InGaBAs₃ (P3m1)
functional: GGA-PBEsol
density of states within about 0.2 eV of the Fermi level: 0.068 states/eV per atom

SrGa₂Al₂(0 1 0) surface (C2/m), film 4.4 angstroms in thickness
functional: GGA-PBE
remark: doubtful
density of states within about 0.2 eV of the Fermi level: 0.650 states/eV per atom